DFT results

Task: estimate the HSE result for tetragonal Ba2SeH2 (#139).
Answer: CBM effective mass 0.46 m_0

Q: What does SG4 give for tetragonal Ta3Mo2Rh (#123)?
A: The density of states within about 0.2 eV of the Fermi energy is 0.668 states/eV per atom.